Calculated properties

In4Sn2GaBi (P-4m2) by DFT (LDA) (remark: doubtful: it includes the strain energy of another functional's geometry) => excess enthalpy over a mechanical mixture of P4/mmm In6GaBi and P4/mmm Sn6GaBi 2.717 meV atom⁻¹